HSE06 gives marcasite FeTe₂ a computed lowest direct bandgap of 1.47 eV.
HSE06 predicts that hexagonal Cs₂Zn₂AsP (P6̄m2) has a computed lowest direct bandgap of 1.20 eV.
HSE06 gives chalcopyrite ZnSiAs₂ a computed lowest direct bandgap of 1.78 eV, a crystallographic density Dx of 4.66 g/cc and an energy above the convex hull of competing phases of -101 meV/atom. When it is measured, the smallest direct gap is 2.12 eV (300 K, reflectance spectra) and the density is 4.7 g/cm³ (chalcopyrite).
HSE06 predicts that trigonal CaCuICl₂ (P3̄m1) has a computed lowest direct bandgap of 3.35 eV and a computed band gap with SOC of 3.04 eV.
HSE06 predicts that monoclinic Mg(ClO₂)₂ (P2₁/c) has a computed lowest direct bandgap of 4.64 eV.
HSE06 gives orthorhombic NaCaInAs₂ (Cmc2₁) a computed lowest direct bandgap of 0.77 eV and a crystallographic density Dx of 4.46 g/cc.
HSE06 gives orthorhombic InAlSiS₄ (Fdd2) a computed lowest direct bandgap of 2.94 eV.
HSE06 gives monoclinic BaEr₂Si₃O₁₀ (P2₁/m) (remark: 4f levels left out) a computed lowest direct bandgap of 6.64 eV.
HSE06 gives hexagonal KZnBe₃F₉ (P6̄c2) a computed lowest direct bandgap of 8.81 eV.
HSE06 predicts that orthorhombic FrTaB₂O₆ (Pmn2₁) has a computed lowest direct bandgap of 5.26 eV and a computed band gap with SOC of 4.92 eV.
HSE06 gives cubic CaZrF₆ a computed lowest direct bandgap of 9.26 eV.
r2SCAN predicts that monoclinic KNa₂VO₄ (P2₁/m) has a computed lowest direct bandgap of 4.29 eV.